Simulation summary

Crystal & Symmetry & Method & Shear modulus [GPa] & Young's modulus [GPa] & observed \\
\hline
Y₄Si₉ & No. 174 & r²SCAN+rVV10 & 56 & 139 & - \\
BiSc₄Te₃ & No. 139 & r²SCAN+rVV10 & 36 & 92 & - \\
Mo₃Si₄ & No. 139 & r2SCAN & 175 & 418 & - \\
Y₂AgGa & No. 225 & r2SCAN & 36 & 93 & - \\
GeTa₂O₆ & No. 9 & r²SCAN+rVV10 & 74 & 189 & - \\
GaAlSb₂ & No. 160 & r²SCAN+rVV10 & 33 & 84 & - \\
Be₇AlAsTe₇ & No. 25 & r²SCAN+rVV10 & 43 & 104 & - \\
CuAlSi2P4 & I-4 & r²SCAN+rVV10 & 62 & 156 & - \\
MAX-phase Hf₂SnN & - & r2SCAN & 83 & 213 & - \\
K₂Si₄O₉ (potassium tetrasilicate) & No. 176 & r2SCAN & 65 & 160 & K2Si4O9 (amorphous): shear modulus = 19.35 GPa, Young's modulus = 48 GPa \\
V₄Ni₁₂Cu₃Ga & No. 11 & r2SCAN & 89 & 234 & - \\
Ag₂CuO₄ & No. 88 & r²SCAN+U+rVV10 & 42 & 114 & - \\
Y₅Ge₃ & No. 193 & r2SCAN & 56 & 133 & - \\
Cd(OH)Br (cadmium hydroxide bromide) & No. 164 & r2SCAN & 11 & 28 & - \\
L12 Ni₃Ga & - & r2SCAN & 91 & 237 & - \\
LaScN2 & R-3m & r2SCAN & 90 & 227 & - \\
NaAc5Se8 & I-4 & r²SCAN+rVV10 & 31 & 78 & - \\
HfZnGa₁₁As₁₃ & No. 1 & r²SCAN+rVV10 & 39 & 99 & - \\
In₄Sb₂S₉ & No. 165 & r2SCAN & 25 & 67 & - \\
YHfAg₆ & No. 99 & r2SCAN & 28 & 77 & - \\
Mn₄Ge₃Si & No. 146 & r2SCAN & 81 & 191 & - \\
Ca₈GaGe₃ & No. 221 & PBEsol & 16 & 43 & - \\
Ca4NiHf3O12 & P-1 & r2SCAN & 98 & 246 & - \\
Ce2Hf5N9 & C2/m & r2SCAN & 134 & 329 & - \\